Computed values

Within vdW-DF-C09, the (001) surface of YNbSi (I4/mmm) (15.5 Å film) is found to have a vacuum work function of 2.00 eV.

The (100) surface of Zn5Se2Te3 (Imm2) (8.3 Å film) was studied in LDA, where its conduction band minimum below the vacuum level equals 3.62 eV.

Within HSE06, a neutral Cu vacancy (7-fold site) in CaCu6Sb4 (P3) (33-atom cell, from the pure elements) (remark: doubtful: it includes the strain energy of another functional's geometry) is found to have an E_form of 0.04 eV.

A neutral Ag monovacancy in Cu3Ag2Pd4 (C2/m) (supercell of 36 atoms) was studied in r²SCAN+SOC, where its DOS within ~0.4 eV of EF equals 0.555 states/eV per atom.

Within r²SCAN, a Ca dopant on a Mg site in Al3NiMg2 (P63/mmc) (dopant: Ca, 8.33%) is found to have a DOS within ~0.4 eV of EF of 0.291 states/eV per atom.

Pb7S2Se2Te3 (P-1) was studied in PBEsol (remark: doubtful: it relaxed to a cell whose proportions differ from the given one's by over 8%), where its softest optical mode frequency at q = 0 (negative if unstable) equals 15.28 1/cm.

Within PBEsol, SnPt2U (P63/mmc) is found to have a unit-cell parameter a of 4.129 Å, a unit cell dimension c of 11.43 Å, a ρ_calc of 14.70 g/cm3, a mean nearest-neighbor separation of 2.771 Å and a min. internuclear distance of 2.763 Å.

Within HSE06, In3Ag8Au (P3m1) (remark: doubtful) is found to have a DOS within ~0.4 eV of EF of 0.201 states/eV per atom.